DFT results

Calculations on CeFe2GeC in Cmcm with PBEsol yield a common logarithm of the Kondo scale TK in K of 3.7, a Ce 4f⁰ weight in the Kondo model of 42 % and an energy-averaged 4f-shell hybridization (−3 eV ≤ E − EF ≤ 0) of 165 meV.
With PBEsol, we obtain for CePd6Bi in Fm-3m a common logarithm of the Kondo scale TK in K of 3.7, a Ce 4f⁰ weight in the Kondo model of 44 % and an energy-averaged 4f-shell hybridization (−3 eV ≤ E − EF ≤ 0) of 284 meV.
With PBEsol, we obtain for CeNi4B in P6/mmm a common logarithm of the Kondo scale TK in K of 3.9, a Ce 4f⁰ weight in the Kondo model of 45 % and an energy-averaged 4f-shell hybridization (−3 eV ≤ E − EF ≤ 0) of 243 meV.
Calculations on CeNi3RhB in P6/mmm with PBEsol yield a common logarithm of the Kondo scale TK in K of 3.9, a Ce 4f⁰ weight in the Kondo model of 45 % and an energy-averaged 4f-shell hybridization (−3 eV ≤ E − EF ≤ 0) of 251 meV.
With PBEsol, we obtain for CeOs3B2 in P6/mmm a common logarithm of the Kondo scale TK in K of 4.0, a Ce 4f⁰ weight in the Kondo model of 45 % and an energy-averaged 4f-shell hybridization (−3 eV ≤ E − EF ≤ 0) of 237 meV.
With PBEsol, we obtain for CeCoIn5 in P4/mmm a common logarithm of the Kondo scale TK in K of 1.8, a Ce 4f⁰ weight in the Kondo model of 3 % and an energy-averaged 4f-shell hybridization (−3 eV ≤ E − EF ≤ 0) of 71 meV.